Computed values

Crystal	Symmetry	Theory	Remark	Result
Bi5CuS8	C2	r²SCAN + SOC	The undoped crystal's own electrons and holes change the coefficient by 10 μV/K or more up to 10²⁰ per cm³ at 300 K, up to 10²⁰ at 600 K and up to 10²¹ at 900 K, and the second set's often at heavier doping and lower temperature too. Those values, of which some even have their sign reversed, hang on the overlap, and on giving electrons and holes the same relaxation time. r2SCAN can close a real gap. HSE06 gives these bands a gap of 0.32 eV	carrier concentration n = p in the undoped material at 300 K 1.9e+19 cm^-3; carrier concentration n = p in the undoped material at 600 K 5.1e+19 cm^-3; carrier concentration n = p in the undoped material at 900 K 9.2e+19 cm^-3
monoclinic Zr2TiPd4As4	Pm	r²SCAN + SOC	The undoped crystal's own electrons and holes change the coefficient by 10 μV/K or more up to 10²⁰ per cm³ at 300 K, up to 10²¹ at 600 K and up to 10²¹ at 900 K, and the second set's often at heavier doping and lower temperature too. Those values, of which some even have their sign reversed, hang on the overlap, and on giving electrons and holes the same relaxation time. r2SCAN can close a real gap. HSE06 gives these bands no gap	carrier concentration n = p in the undoped material at 300 K 3.8e+20 cm^-3; carrier concentration n = p in the undoped material at 600 K 4.8e+20 cm^-3; carrier concentration n = p in the undoped material at 900 K 6.4e+20 cm^-3
CuGaTe2	P3m1	r²SCAN + SOC	The undoped crystal's own electrons and holes change the coefficient by 10 μV/K or more up to 10²⁰ per cm³ at 300 K, up to 10²¹ at 600 K and up to 10²¹ at 900 K, and the second set's often at heavier doping and lower temperature too. Those values, of which some even have their sign reversed, hang on the overlap, and on giving electrons and holes the same relaxation time. r2SCAN can close a real gap	carrier concentration n = p in the undoped material at 300 K 1.6e+20 cm^-3; carrier concentration n = p in the undoped material at 600 K 2.5e+20 cm^-3; carrier concentration n = p in the undoped material at 900 K 3.6e+20 cm^-3
TaRhGe	Pnma	HSE06 + SOC	-	carrier concentration n = p in the undoped material at 300 K 3.5e+20 cm^-3; carrier concentration n = p in the undoped material at 600 K 4.4e+20 cm^-3; carrier concentration n = p in the undoped material at 900 K 5.9e+20 cm^-3
rhombohedral CuIn4SbS8	R3m	HSE06 + SOC	-	carrier concentration n = p in the undoped material at 300 K 2.3e+16 cm^-3; carrier concentration n = p in the undoped material at 600 K 1.8e+18 cm^-3; carrier concentration n = p in the undoped material at 900 K 8.7e+18 cm^-3
orthorhombic YAuTe2	Amm2	HSE06 + SOC	-	carrier concentration n = p in the undoped material at 300 K 3.3e+21 cm^-3; carrier concentration n = p in the undoped material at 600 K 3.3e+21 cm^-3; carrier concentration n = p in the undoped material at 900 K 3.3e+21 cm^-3
Cu2HgIn2S5	Cm	HSE06 + SOC	-	carrier concentration n = p in the undoped material at 600 K 1.4e+16 cm^-3; carrier concentration n = p in the undoped material at 900 K 3.1e+17 cm^-3
tetragonal Ta2NiRuSn2	I-42d	r²SCAN + SOC	The undoped crystal's own electrons and holes change the coefficient by 10 μV/K or more up to 10¹⁹ per cm³ at 600 K and up to 10²⁰ at 900 K, and the second set's often at heavier doping and lower temperature too. Those values, of which some even have their sign reversed, hang on the gap, and on giving electrons and holes the same relaxation time. HSE06 gives these bands a gap of 0.64 eV	carrier concentration n = p in the undoped material at 300 K 5.7e+15 cm^-3; carrier concentration n = p in the undoped material at 600 K 1.1e+18 cm^-3; carrier concentration n = p in the undoped material at 900 K 1.1e+19 cm^-3
monoclinic SbS2	C2/m	r²SCAN + SOC	-	carrier concentration n = p in the undoped material at 600 K 3.4e+14 cm^-3; carrier concentration n = p in the undoped material at 900 K 4.9e+16 cm^-3
tetragonal AgIn5Se8	P-42m	HSE06 + SOC	-	carrier concentration n = p in the undoped material at 900 K 4.5e+16 cm^-3
rhombohedral Zn3In2Te6	R3	HSE06 + SOC	-	carrier concentration n = p in the undoped material at 900 K 1.1e+16 cm^-3
CaPbO3	Pnma	r²SCAN + SOC	The undoped crystal's own electrons and holes change the coefficient by 10 μV/K or more up to 10¹⁸ per cm³ at 900 K, and the second set's often at heavier doping and lower temperature too. Those values hang on the gap, and on giving electrons and holes the same relaxation time. r2SCAN usually makes a gap too narrow. HSE06 gives these bands a gap of 1.70 eV	carrier concentration n = p in the undoped material at 900 K 9.7e+16 cm^-3
rhombohedral PtTi3S8	R-3m	HSE06 + SOC	-	carrier concentration n = p in the undoped material at 600 K 5.1e+16 cm^-3; carrier concentration n = p in the undoped material at 900 K 1.4e+18 cm^-3
rutile platinum dioxide	-	r²SCAN + SOC	The undoped crystal's own electrons and holes change the coefficient by 10 μV/K or more up to 10²¹ per cm³ at 300 K, up to 10²¹ at 600 K and up to 10²¹ at 900 K, and the second set's often at heavier doping and lower temperature too. Those values, of which some even have their sign reversed, hang on the overlap, and on giving electrons and holes the same relaxation time. r2SCAN can close a real gap. HSE06 gives these bands a gap of 0.74 eV	carrier concentration n = p in the undoped material at 300 K 6e+20 cm^-3; carrier concentration n = p in the undoped material at 600 K 8.1e+20 cm^-3; carrier concentration n = p in the undoped material at 900 K 1.2e+21 cm^-3
rhombohedral Y3In3TiS8	R-3m	r²SCAN + SOC	The undoped crystal's own electrons and holes change the coefficient by 10 μV/K or more up to 10¹⁹ per cm³ at 300 K, up to 10¹⁹ at 600 K and up to 10²⁰ at 900 K, and the second set's often at heavier doping and lower temperature too. Those values hang on the gap, and on giving electrons and holes the same relaxation time. r2SCAN usually makes a gap too narrow. HSE06 gives these bands a gap of 0.30 eV	carrier concentration n = p in the undoped material at 300 K 8.7e+18 cm^-3; carrier concentration n = p in the undoped material at 600 K 3e+19 cm^-3; carrier concentration n = p in the undoped material at 900 K 6.4e+19 cm^-3
Cu2CdSiTe2Se2	Fmm2	r²SCAN + SOC	The undoped crystal's own electrons and holes change the coefficient by 10 μV/K or more up to 10¹⁸ per cm³ at 600 K and up to 10¹⁹ at 900 K, and the second set's often at heavier doping and lower temperature too. Those values, of which some even have their sign reversed, hang on the gap, and on giving electrons and holes the same relaxation time. r2SCAN usually makes a gap too narrow. HSE06 gives these bands a gap of 1.08 eV	carrier concentration n = p in the undoped material at 300 K 1.8e+14 cm^-3; carrier concentration n = p in the undoped material at 600 K 1.3e+17 cm^-3; carrier concentration n = p in the undoped material at 900 K 1.8e+18 cm^-3